HSE06 ΔSCF on r2SCAN+rVV10 geometries predicts that a surface Hf atom (bonded to 5 O, and to C of the adsorbate; 0.7 Å below the adsorbate-free surface's top heavy atom) beside intact adsorbed InMe3 on bare (001) surface of monoclinic HfO₂ (adsorption density 0.95 nm⁻²) (remark: its lab check passed, but had no case like this; the surface is metastable, as it has a lower form; less sure for a transition metal in a compound) has a Hf 4f7/2 binding energy shift relative to the substrate peak of 0.02 eV.